We ran HSE06//r2SCAN+rVV10 on the reaction HF(g) → HF(surface, split or whole) on initially bare HfO$_2$(-111) (monoclinic phase) + 10.7 HF/nm² adsorbed (lateral cell area of 1.31 nm²) (remark: not checked against measurements; a rebuilt layer, which a real surface needn't reach) and found that its mean energy of reaction for building up this coverage from zero is -1.27 eV and its mean ΔE$_{rxn}$ from 6.9 nm⁻² up to this coverage is -0.64 eV. When the reaction Cl* + H* → HCl(g) (recombinative desorption) at two bonded surface atoms (Si-Cl and Si-H) on H/Si(110) surface, H-covered everywhere but the reaction site (1.25 nm² slab cell) is calculated with r2SCAN+rVV10 (remark: this method missed its lab check on barriers), the energy barrier is 2.82 eV, the reverse activation energy from the adsorbed products is 0.00 eV and the energetic span of the reaction path, desorption included (largest rise from any state to a later one) is 3.12 eV. We ran rev-vdW-DF2 on further O atom added to Ru(0001) with an existing O coverage of 7.9 atoms nm⁻² (simulation cell of 1.02 nm² in the surface plane) and found that its net atoms-in-molecules (AIM) charge of the adsorbate is -0.78 e, its ΔWF on adsorption is 0.14 eV and its highest-frequency harmonic mode of the adsorbate is 529 cm-1. We ran ωB97M-V//ωB97X-D3(BJ) on the gas-phase electron-impact dissociative ionization NCl + e⁻ → N⁺ + Cl + 2e⁻ (remark: not checked against measurements) and found that its E$_{th}$ (thermochemical, 0 K) is 17.36 eV. We ran optB88-vdW//rev-vdW-DF2 on CH$_2$C(CH)OH(ads) → CHC(CH)OH(ads) + H(ads) on the Ni(111) surface (remark: the same calculation in rev-vdW-DF2 missed its lab check) and found that its activation energy from the adsorbed reactant is 0.52 eV. We ran r2SCAN meta-GGA on the In$_\text{Ge}$–H$_\text{i}$ pair in alpha-Ge (at the measured lattice, charge 0, Cs symmetry, local vibrational mode: the 3rd highest of 3, a bend or wag of H across its bonds to Ge and In) (remark: the cell may be too small) and found that its fractional contribution of the defect's hydrogen atom to the kinetic energy of the mode is 0.75, its mode kinetic energy fraction on the larger contributor of 2 nearby Ge atoms is 0.08, its normalised kinetic energy distribution (KED) weight of the Ge atom contributing less to the mode out of 2 nearby is 0.08 and its angle between ⟨110⟩ and the displacement of the defect H atom is 0 °. When Ti on In's site in zinc-blende InP (F-43m) (charge +1, no free-carrier scattering, 1e20 defects/cm³) is calculated with PBEsol (partly with r2SCAN force constants) + T-matrix and Boltzmann transport (remark: the same calculation in r2SCAN missed its lab check on dopants that give free carriers; the defect's scattering is probably a little low), the reduction in lattice thermal conductivity at 300 K is 58 % and the excess thermal resistivity at 300 K is 27 m K/kW. We ran rev-vdW-DF2//r2SCAN+rVV10 on the removal of one surface atom as NF3(g) on initially bare TiN(100), after replacing 2.8 N per nm² by 3 F each (0.71 nm² cell) (remark: not checked against measurements; a rebuilt layer, which a real surface needn't reach; an upper bound) and found that its ΔE$_{removal}$ at the most favorable site found, with any ligands drawn from the surface is 17.45 eV. When an isolated pair of neutral Cd and La atoms (lowest electronic state found, classical scattering by the repulsive part of the potential, by centre-of-mass energy) is calculated with scalar-relativistic Hartree-Fock (remark: not checked against measurements), the MTCS at 100 eV is 5.75 Å², the MTCS at 300 eV is 3.63 Å², the MTCS at 1000 eV is 2.08 Å² and the MTCS at 3000 eV is 1.12 Å². When a short-circuited metal-insulator-metal stack (metal: W(110), insulator: wurtzite GaN(0001)) (8 cation planes thick, bcc W strained to fit the film, single domain, planes counted from the interface that the polarization points away from) is calculated with r2SCAN+rVV10 (remark: not checked against measurements; an interface reacted), the cation–anion polar displacement along the film normal in cation plane 1 is 1.01 Å, the cation–anion polar displacement along the film normal in cation plane 2 is 0.64 Å, the cation–anion polar displacement along the film normal in cation plane 3 is 0.65 Å, the cation–anion polar displacement along the film normal in cation plane 4 is 0.65 Å, the cation–anion polar displacement along the film normal in cation plane 5 is 0.65 Å and the cation–anion polar displacement along the film normal in cation plane 6 is 0.65 Å. We ran HSE06 hybrid DFT on polar orthorhombic (Pca21) ZrO2 with N on 3.12% of the anion sites and H on 3.12% of the anion sites (σ = 0, Zr$_{32}$O$_{60}$N$_2$H$_2$ supercell) and found that its mean static dielectric constant at fixed strain is 24.6, its static relative permittivity ε$_r$ along the long axis a at constant strain is 21.1, its ε$_b$ at fixed strain (static) is 25.4 and its static k value along the polar c axis at fixed strain is 27.2. We ran r2SCAN meta-GGA on an O atom (bonded to 2 Ga and 1 Zn; 2.53 Å from the defect) at interstitial H (charge -1; as H on metal; nearest metals In at 1.8 Å, Ga at 2.2 Å, Ga at 2.7 Å, Zn at 3.1 Å and In at 3.1 Å) in amorphous In-Ga-Zn oxide (In:Ga:Zn = 1:2:1) (remark: not checked against measurements; a learned potential made the glass; usually not the lowest form at this charge; without the cell's charged background, about 0.2 eV higher per unit of positive charge; with the core hole its sign may differ) and found that its initial-state O 1s core-level binding energy shift relative to the O average in the defect-free film is -0.01 eV and its defect-induced initial-state shift in the O 1s binding energy of the same atom is -0.13 eV. When rock-salt MgO with 2 Be for Mg in 16 formula units (one quasi-random cell, (001) film at 0% biaxial strain, space group Cm, pseudocubic axes a ≤ b, single domain at 0 K and fixed strain) is calculated with r2SCAN+rVV10 with PBEsol's Born charges and ε∞ (remark: this method missed its lab check; r2SCAN+rVV10 misses the rise in permittivity seen in real (Be,Mg)O films), the mean zero-frequency dielectric permittivity ε(0) is 9.70, the static dielectric constant perpendicular to the film is 9.44, the static κ along the a axis is 9.44, the static ε$_r$ along b is 10.2 and the static dielectric constant along c is 9.44. We ran optB88-vdW//rev-vdW-DF2 on SiHCl$_2$* → SiHCl* + Cl* on Co/Si-terminated CoSi$_2$(110) (remark: not checked against measurements) and found that its reaction energy with each species adsorbed separately is -0.01 eV. We ran rev-vdW-DF2 on the N-terminated (10-11) surface of epsilon-phase TaN containing one F-on-Ta point defect at a depth of 0.6 Å (F displaced from the lattice site after relaxation) (remark: this method missed its lab check on pure metals; metastable, as the impurity lies over 1 eV lower away from the site) and found that its E$_f$(F_Ta) vs. HF(g) − 0.5 H$_2$(g) and solid Ta is 0.35 eV. We ran HSE06 ΔSCF on r2SCAN+rVV10 geometries on a C atom (bonded to N and 2 C; C-N 1.34 Å, C-C 1.38 to 1.50 Å) of gaseous N,N'-dimethyl-2,4-pentanediimine (enamine) (Hnacnac) (free gas-phase molecule) and found that its C 1s binding energy (referenced to the vacuum level, calibrated to one measured line) is 291.17 eV and its C 1s chemical shift referenced to the carbon atom bonded to 4 H in the free CH$_4$ molecule is 0.33 eV. When the elementary step *AlH$_2$(acac) → *AlH$_2$ + *acac on the Al/Ni termination of NiAl(110) (acac: acetylacetonate) is calculated with rev-vdW-DF2, the transition-state Al–O bond length for the bond being broken is 2.64 Å, the transition-state imaginary-mode wavenumber with immobile slab atoms, sign dropped is 101 cm-1, the net atomic Bader charges summed over the adsorbate in the transition state is -0.70 e and the zero-point energy correction to the forward activation energy is -0.06 eV. When a Zn atom (bonded to 4 O; to 5 O without the defect; 2.61 Å from the defect) at an O vacancy holding one H (charge -1; as H on metal; the missing O was bonded to 2 Ga and 1 Zn; nearest metals Ga at 2.0 Å, Ga at 2.2 Å, In at 2.6 Å, Zn at 2.6 Å and Ga at 3.3 Å) in InGaZnO$_4$ (amorphous, low density, 5.24 g/cm³) is calculated with LAK on r2SCAN geometries (remark: such values missed their lab check; a learned potential made the glass; it may ionize in a larger cell; metals trap two of the electrons, and in HSE06 such forms are almost never as stable as charge +1), the ⁶⁷Zn quadrupole coupling constant (C_Q) is 19.9 MHz. We ran transition-state theory with Eckart tunneling on PW6B95-D3(BJ)//ωB97X-D3(BJ) on O + SiHCl$_3$ → OH + SiCl$_3$ (abstraction, gas phase) and found that its log₁₀ of the second-order rate constant (cm³ molecule⁻¹ s⁻¹) in the infinite-pressure limit at 100 °C is -11.0, its log₁₀ of the second-order rate constant (cm³ molecule⁻¹ s⁻¹) in the infinite-pressure limit at 200 °C is -11.0, its log₁₀ of the second-order rate constant (cm³ molecule⁻¹ s⁻¹) in the infinite-pressure limit at 300 °C is -11.0 and its log₁₀ of the second-order rate constant (cm³ molecule⁻¹ s⁻¹) in the infinite-pressure limit at 400 °C is -11.0. When an isolated Mo adatom on Ti(0001) under 1.5% biaxial compressive strain is calculated with transition-state theory on RPBE with PBEsol's prefactor (remark: not checked against measurements; functionals disagree on its spin; only a scale, as the barrier is under 3 kT), the Γ$_{hop}$ per path in the easiest direction at 250 °C is 8.8e+10 s⁻¹ and the Γ$_{hop}$ per path in the easiest direction at 400 °C is 1.7e+11 s⁻¹. We ran ωB97X-D3(BJ) on gaseous SnHMe3 (name: hydridotrimethyltin) and found that its Sn–H distance (center to ligand) is 1.716 Å, its Sn–C distance (center to ligand) is 2.135 Å, its smallest C–Sn–C bond angle is 109 °, its largest C–Sn–C bond angle is 110 °, its smallest C–Sn–H bond angle is 109 ° and its widest C–Sn–H angle is 110 °. We ran HSE06 (relaxed in HSE06) on a-In$_2$O$_3$ with interstitial O (at a site where it rests at charge 0 as a peroxide ion, with O bonded to In at 2.18 Å, In at 2.49 Å, In at 2.54 Å, and O bonded to In at 2.11 Å, In at 2.36 Å, In at 2.45 Å) (remark: a learned potential made the glass; not checked against measurements, and a related check on crystals missed; one site in one model) and found that its effective correlation energy U is -0.73 eV. We ran scalar-relativistic LDA on an isolated pair of neutral Ag and Re atoms (lowest electronic state found, relative to the separate atoms) (remark: not checked against measurements) and found that its two-body interaction energy at 0.9 Å separation is 411.7 eV and its two-body interaction energy at 1 Å separation is 250.8 eV. When the gas-phase reaction Pb(OtBu)2 → Pb(OtBu) + OtBu is calculated with a collision-limit estimate on PBE0-D3(BJ) (remark: not checked against measurements), the common logarithm of an upper bound on the high-pressure-limit rate constant in s⁻¹ at 200 °C is -9.2, the common logarithm of an upper bound on the high-pressure-limit rate constant in s⁻¹ at 300 °C is -4.1 and the common logarithm of an upper bound on the high-pressure-limit rate constant in s⁻¹ at 400 °C is -0.5.